At the r2SCAN meta-GGA level, the 99Ru Mössbauer effect in orthorhombic Y6RuZn5 [Cmmm] shows an isomer shift against Ru metal (Ru) of 0.00 mm/s, a quadrupole coupling (Ru) of 0.11 mm/s, a field gradient Vzz (Ru) of 1.40 ×10²¹ V/m² and a field gradient's asymmetry (Ru) of 0.54.
According to r2SCAN meta-GGA, La2WO6 [P21/c] has a bulk over shear modulus of 1.93, a longitudinal sound speed of 4.11 km/s, a transverse sound speed of 2.27 km/s, a mean sound speed of 2.53 km/s, a Debye temperature of 304 K and a minimum lattice thermal conductivity of 0.78 W/(m K).
At the r2SCAN meta-GGA level, orthorhombic LaSc3 [Imm2] shows a site moments (La) of 0.09 μB.
According to r2SCAN shifted to the HSE06 gap, LaMg2CrN4 [Pmn21] has a refractive index at 589 nm (along a) of 3.45, a refractive index at 589 nm (along b) of 2.66 and a refractive index at 589 nm (along c) of 3.31.
According to r2SCAN meta-GGA, cubic LaCu3Pd4O12 [Im-3] has a log moment slope with log volume of 0.11 and a hydrostatic bulk modulus of 209 GPa.
At the r2SCAN meta-GGA level, tetragonal MgMn2AlGe2 [P4mm] shows an interband ε2 (3 eV) of 15 and an interband ε2 (5 eV) of 12.
According to r2SCAN+rVV10, tetragonal Ba4TaAs4 [P42/nmc] has a states at Fermi level with spin-orbit coupling of 0.28 per eV per atom.
At the r2SCAN+rVV10 level, Sr2SnSeS3 [Ama2] shows a formation energy of -1.60 eV/atom.
According to r2SCAN meta-GGA, Cu2SnP [Pmmn] has a reflectance (450 nm) of 67 %, a reflectance (550 nm) of 72 %, a reflectance (633 nm) of 75 % and a reflectance (650 nm) of 75 %.
At the r2SCAN+rVV10 level, trigonal Rb6OTe2 [P-3m1] shows an electron mass (in the ab plane) of 0.35 m_e and an electron mass (along c) of 0.31 m_e.
According to r2SCAN meta-GGA, monoclinic Sr2MgSn2 [C2/m] has an elastic constant (C46) of 2.2 GPa.
At the r2SCAN+U level, triclinic Mg2CrWO6 [P1] shows a mean spins with what they induce (Cr) of 3 μB and a mean spins with what they induce (W) of 1 μB.